* Ca2Hf2ON3 (R-3m): r2SCAN average volume per atom 12.8 Å3/atom